DFT results

ordered Cd0.25Zn0.75S0.75Te0.125Se0.125 (Pm) by GLLB-SC → hole conductivity effective mass (directional harmonic mean) 0.359 m0
β-zirconium chloronitride, sheet, N = 2 layers by DFT-LDA → hole conductivity effective mass (directional harmonic mean) 1.571 m0
Pb3HfZrTiO9 (Cm) by WC → hole conductivity effective mass (directional harmonic mean) 0.740 m0
CsKSe3 (Cmc21) by r2SCAN meta-GGA → hole conductivity effective mass (directional harmonic mean) 2.570 m0
ZnTiO3 (zinc metatitanate) (Pna21) by PBE+U → hole conductivity effective mass (directional harmonic mean) 2.401 m0
Mg3Se2S (Cmc21) by DFT (PBEsol) → hole conductivity effective mass (directional harmonic mean) 0.553 m0, isotropic shear modulus μ (Hill approximation) 15.60 GPa, Hill-averaged Young's modulus 42.50 GPa, highest Γ-point phonon frequency of the simulation cell 333.3 cm-1, enthalpy of mixing ΔH_mix from the P63mc end members MgSe and MgS 2.123 meV per atom, Poisson's ratio (Voigt–Reuss–Hill average) 0.362
W2MoTe4Se2, sheet by r2SCAN meta-GGA → hole conductivity effective mass (directional harmonic mean) 0.470 m0
willemite-II Si3N4 (I-43d) by revTPSS (remark: doubtful) → hole conductivity effective mass (directional harmonic mean) 1.313 m0
HfPbSi4N8 (R3m) by GFN1-xTB (tight binding) (remark: doubtful) → hole conductivity effective mass (directional harmonic mean) 2.345 m0
InGaAlAs3 (Imm2) by DFT (PBEsol) → hole conductivity effective mass (directional harmonic mean) 0.085 m0, isotropic shear modulus μ (Hill approximation) 35.07 GPa, Hill-averaged Young's modulus 89.22 GPa
ordered Mg0.5Cd0.5ZnSnO4 (Pm) by mBJ (remark: doubtful) → hole conductivity effective mass (directional harmonic mean) 2.403 m0
HfZrTiS6 (R3), sheet, N = 2 layers by DFT-LDA → hole conductivity effective mass (directional harmonic mean) 0.205 m0
Sb3Ga3Se6TeS2, sheet by GLLB-SC → hole conductivity effective mass (directional harmonic mean) 0.398 m0
Ti4PdPt3Sn4 (P-43m) by rSCAN → hole conductivity effective mass (directional harmonic mean) 0.755 m0
Li3AlGa2O6 (C2/m) by DFT (PBE) → hole conductivity effective mass (directional harmonic mean) 1.711 m0, isotropic shear modulus μ (Hill approximation) 78.85 GPa, Hill-averaged Young's modulus 196.6 GPa, highest Γ-point phonon frequency of the simulation cell 590.6 cm-1, enthalpy of mixing ΔH_mix from the R-3m end members LiAlO2 and LiGaO2 7.316 meV per atom
BaSc2ZrO6 (Pmc21) by DFT (PBEsol) (remark: doubtful) → hole conductivity effective mass (directional harmonic mean) 1.566 m0